Simulation summary

Formula, Space group, Theory, Result
Cu3Au3InSn, Pmm2, GGA-PBEsol, calculated density 12.25 g cm⁻³; average nearest-neighbor distance ⟨dNN⟩ 2.594 Å; lattice parameter a 2.958 Å; b-axis lattice constant 7.982 Å; c 5.827 Å; first-shell ⟨d⟩ at the Cu site 2.673 Å
SiSn, P-6m2, r²SCAN, calculated density 4.496 g cm⁻³; average nearest-neighbor distance ⟨dNN⟩ 2.485 Å; lattice parameter a 4.231 Å; c 6.994 Å; avg. NN distance at the Sn site (4 neighbors) 2.660 Å
Sr2HfNbO6, P4/mmm, GGA-PBE, calculated density 6.532 g cm⁻³; average nearest-neighbor distance ⟨dNN⟩ 2.213 Å; lattice parameter a 4.096 Å; c 8.221 Å; avg. NN distance at the Nb site (4 neighbors) 2.040 Å
ZnCdAl, P4mm, GGA-PBEsol, calculated density 6.221 g cm⁻³; average nearest-neighbor distance ⟨dNN⟩ 2.681 Å; lattice parameter a 2.919 Å; avg. NN distance at the Cd site (9 neighbors) 2.871 Å